Q: What does DFT (r2SCAN) give for KAlHf2O6 (P4/mmm) (constrained to the KScHf2O6 lattice)?
A: The avg. NN distance r_NN is 2.157 Å and the average of the 12 shortest interatomic distances from the Al site is 2.666 Å.

Task: estimate the DFT (r2SCAN) result for Sn2SSe (P4/mmm) (on the lattice of Pb2SSe).
Answer: avg. NN distance r_NN 3.039 Å and average of the 6 shortest interatomic distances from the Sn site 3.040 Å

Q: What does DFT-PBEsol give for BaSrRu2O6 (Amm2) (+2.4% biaxial strain in the (001) plane, other dimensions held)?
A: The avg. NN distance r_NN is 2.134 Å, the distance from strontium to the closest atom in its first coordination shell is 2.556 Å and the longest Sr–neighbour distance in the first coordination sphere is 2.665 Å.

Task: estimate the DFT-PBEsol result for PtAuGe2 (Pnnm) (constrained to the PtCuGe2 lattice).
Answer: avg. NN distance r_NN 2.522 Å and average of the 8 shortest interatomic distances from the Au site 2.551 Å

Q: What does DFT-PBEsol give for Ni3AgAl4 (Cmmm) (under biaxial strain of +1.5% in the (001) plane, other dimensions fixed)?
A: The avg. NN distance r_NN is 2.552 Å, the distance from nickel to the closest atom in its first coordination shell is 2.521 Å and the longest Ni–neighbour distance in the first coordination sphere is 3.181 Å.

Task: estimate the DFT-PBEsol result for ScN (P63mc) (on the lattice of InN).
Answer: avg. NN distance r_NN 2.142 Å and average of the 4 shortest interatomic distances from the Sc site 2.155 Å

Q: What does DFT-PBE give for Pb2ZrNbO6 (Fm-3m) (shear strain of +0.75% between the [110] and [001] directions)?
A: The avg. NN distance r_NN is 2.195 Å, the distance from lead to the closest atom in its first coordination shell is 2.849 Å and the longest Pb–neighbour distance in the first coordination sphere is 2.989 Å.

Task: estimate the DFT-PBE result for ordered Cd2MnSe1.5Te1.5 (Pm) (under biaxial strain of -3.6% in the (001) plane, other dimensions fixed).
Answer: avg. NN distance r_NN 2.613 Å, distance from tellurium to the closest atom in its first coordination shell 2.667 Å and longest Te–neighbour distance in the first coordination sphere 2.783 Å

Q: What does DFT-PBE give for a 2D sheet of BiSb3S3Te3 (isotropic in-plane strain of +6%)?
A: The avg. NN distance r_NN is 2.772 Å, the height difference Δz between the highest and lowest atoms is 6.738 Å, the distance from bismuth to the closest atom in its first coordination shell is 2.922 Å and the longest Bi–neighbour distance in the first coordination sphere is 3.159 Å.

Task: estimate the DFT (r2SCAN) result for Na3V6N11 (P4bm) (-3% strain along [100], no Poisson relaxation).
Answer: avg. NN distance r_NN 1.890 Å, distance from nitrogen to the closest atom in its first coordination shell 1.752 Å and longest N–neighbour distance in the first coordination sphere 1.860 Å

Q: What does DFT-PBEsol give for CdZnS2 (P3m1) (+1% biaxial strain in the (0001) plane, other dimensions held)?
A: The avg. NN distance r_NN is 2.401 Å, the distance from sulfur to the closest atom in its first coordination shell is 2.325 Å and the longest S–neighbour distance in the first coordination sphere is 2.528 Å.

Q: What does DFT (r2SCAN) give for In5P2Sb3 (Imm2) (+2% uniaxial strain along [010], other dimensions held)?
A: The avg. NN distance r_NN is 2.666 Å, the distance from phosphorus to the closest atom in its first coordination shell is 2.582 Å and the longest P–neighbour distance in the first coordination sphere is 2.636 Å.